MACE-MPA-0 (machine-learned potential) gives VCd3 in Pm-3m a wavenumber of the lowest-lying optical phonon at the Brillouin zone centre (negative if imaginary) of 82.52 cm-1.
PET-OMAD-S+D3(BJ) (machine-learned potential) gives C12H14N4O6Zn in P-1 (at 2 GPa) a wavenumber of the lowest-lying optical phonon at the Brillouin zone centre (negative if imaginary) of 45.49 cm-1.
PBEsol gives monoclinic Ba2PbZn2 in No. 15 a wavenumber of the lowest-lying optical phonon at the Brillouin zone centre (negative if imaginary) of 38.50 cm-1.
rev-vdW-DF2 predicts that InBNP in C2/m has a wavenumber of the lowest-lying optical phonon at the Brillouin zone centre (negative if imaginary) of 57.31 cm-1.
r²SCAN+D3(BJ) predicts that HfNF in R-3m has a wavenumber of the lowest-lying optical phonon at the Brillouin zone centre (negative if imaginary) of 117.9 cm-1, an average ε_∞ of 5.085, a long-wavelength refractive index n_∞ averaged over polarisation directions of 2.255 and a linear birefringence (e-ray index minus o-ray index) of -0.284.
rev-vdW-DF2 gives Ga2SeS in R3m (-1% biaxial strain in the (0001) plane) a wavenumber of the lowest-lying optical phonon at the Brillouin zone centre (negative if imaginary) of 63.06 cm-1.
PET-OMAD-S+D3(BJ) (machine-learned potential) gives monoclinic benzene (C6H6) (pressure: 1 GPa) a wavenumber of the lowest-lying optical phonon at the Brillouin zone centre (negative if imaginary) of 53.68 cm-1.
r2SCAN gives hcp lutetium (uniaxial strain ε = +0.75% along [11-20]) a wavenumber of the lowest-lying optical phonon at the Brillouin zone centre (negative if imaginary) of 68.96 cm-1.
r2SCAN predicts that cubic AlIn3O in No. 221 has a wavenumber of the lowest-lying optical phonon at the Brillouin zone centre (negative if imaginary) of -92.53 cm-1.
EAM (force field) predicts that FePtPdCu in I-4m2 has a wavenumber of the lowest-lying optical phonon at the Brillouin zone centre (negative if imaginary) of 110.6 cm-1.
SevenNet-l3i5 (machine-learned potential) gives tetragonal GaNi5P in No. 123 a wavenumber of the lowest-lying optical phonon at the Brillouin zone centre (negative if imaginary) of 121.8 cm-1.
PET-MAD-S 1.6 (machine-learned potential) gives monoclinic AuGaSTe in No. 9 a wavenumber of the lowest-lying optical phonon at the Brillouin zone centre (negative if imaginary) of 19.99 cm-1.